Calculated properties

Crystal & System & Theory & Remark & Result \\
\hline
water-induced Al–P bond scission in aqueous Al(OH)2(H2O)-PH2 (a molecular model of AlP) & hydrolysis in pure water, 3 additional explicit water molecules & LC-ωPBE-D3(BJ)/SMD//B3LYP-D4 & this method missed its lab check; the metal has fewer neighbors than in many solids, so may react far more easily than its film; the metal may hold too few waters; ωB97M-V's barriers on metals are below measured ones & ΔG‡ at 25 °C (maximum rise in G from the reactants or any prior minimum) 57.0 kJ/mol; log10 of the pseudo-first-order Eyring rate constant per bond in s⁻¹ at 25 °C in pure water 2.8 \\
aqueous-phase Zn–O bond scission by HF in the Zn(OH)(H2O)2–OZn(OH)(H2O)2 cluster model of In-, Ga-, Zn- or Sn-based oxides (IGZO, ITO, etc.) & alternative path (not the lowest found) with the incoming ligand adding to the metal first, 3 extra explicit waters, 1 M etchant & r²SCAN-D4/SMD//B3LYP-D4 & this method missed its lab check; the metal has fewer neighbors than in many solids, so may react far more easily than its film; the metal may hold too few waters; ωB97M-V's barriers on metals are below measured ones; forms with a further bridge, which can be much lower, were left out & ΔG‡ at 25 °C (maximum rise in G from the reactants or any prior minimum) 22.3 kJ/mol \\